Calculated properties

Q: What does DFT-LDA give for Li2PbIn (I4/mmm) (remark: doubtful: it includes the strain energy of another functional's geometry)?
A: The total energy minus that of the P4/mmm configuration in which 67% of pairs are unlike is 4.303 meV atom⁻¹.